{"formula": "WMo3S4Se4", "sg": "P3m1", "case": "neutral Mo vacancy (site 3 of 3), 36-atom cell", "xc": "r²SCAN+D3(BJ)", "remark": "doubtful", "M_tot per cell [μB]": 0.258, "highest spin magnetic moment among all atomic sites [μB]": 0.123}
{"formula": "K3ZnH5", "sg": "I4/mcm", "case": "Sr substituting for K (10-fold site), 1 in 12", "xc": "PBEsol", "remark": "doubtful", "M_tot per cell [μB]": 0.205, "highest spin magnetic moment among all atomic sites [μB]": 0.019}